Fm-3m Au(111) on Im-3m V(110) by r2SCAN+rVV10 => work of separation 3.88 J/m^2, shortest nearest-neighbour distance across the interface 2.55 Å, interfacial contact potential 0.277 eV